Calculated properties

According to HSE06, a (110)-oriented slab of IrNiCuAl (about 8 Å thick, with Co for the outermost Al) has a magnetic moment of 0.57 Bohr magnetons per atom.
At the PBEsol+SOC level, a (110)-oriented surface of UCo in I213 (8.8 Å film) (remark: doubtful) shows a magnetic moment of 0.16 Bohr magnetons per atom.
At the HISS level, the (110) surface of K2NaCrF6 in Fm-3m (11.7 Å film) shows a magnetic moment of 0.30 Bohr magnetons per atom.
According to HSEsol, the (010) surface of La2MnNiO6 in P21/c (10.8 Å film) has a magnetic moment of 0.50 Bohr magnetons per atom.